DFT results

We ran HSE12+SOC on Ca2CdSb2 (space group Cmc21) and found that its calculated band gap is 0.95 eV.
We ran r²SCAN+rVV10 on Ga₂SiSe(110) surface (space group I4̄2d, no. 122) (8.0 Å thin film) and found that its electron affinity is 4.13 eV.